Calculated properties

Compound  Functional  E$_{bind}$ [meV/Å²]  Interlayer distance [Å]  Interface dipole Δ [eV]
CdI$_2$/BiOI van der Waals heterostructure  r²SCAN+rVV10  9.99  3.80  -0.0200